Computed values

formula & case & theory & remark & ¹⁷O NMR quadrupolar coupling parameter C_Q [MHz] \\
\hline
underdense amorphous InGaZnO4 of density 5.53 g/cm³ & O atom (bonded to 2 In and 1 Ga; 3.41 Å from the defect) at interstitial H (charge +1; as a hydroxyl; nearest metals Zn at 2.6 Å, In at 2.7 Å, In at 2.8 Å, Ga at 3.2 Å and Ga at 3.2 Å) & HSE06 on r²SCAN geometries & such values missed their lab check; a learned potential made the glass; includes a lasting rearrangement of the glass & 5.35 \\